First-principles data

Q: What does r2SCAN give for Pb2MgZnSe4 [Pm]?
A: The volume is 30.9 Å³ per atom.

Q: What does HSE06 give for Sr2Zn2InGa5 [C2]?
A: The volume is 21.8 Å³ per atom.

Task: estimate the PBEsol result for CeNF [R-3m, no. 166].
Answer: volume 14.1 Å³ per atom

Q: What does MACE-MPA-0 (machine-learned potential) give for SrMg2Zn6 [Immm, no. 71]?
A: The volume is 21.0 Å³ per atom.

Task: estimate the optPBE-vdW result for Fe3Pt2Pd5 [P4/mmm].
Answer: volume 14.7 Å³ per atom

Task: estimate the PET-OMat-S (machine-learned potential) result for ErAuAg4 [F-43m, no. 216] (remark: not the ground state).
Answer: volume 19.5 Å³ per atom

Q: What does PBEsol give for AgAuN2O6 [P2, no. 3] (at a pressure of 4 GPa)?
A: The volume is 12.0 Å³ per atom.

Q: What does rVV10 give for SbPbF7 [P-1, no. 2]?
A: The volume is 14.2 Å³ per atom.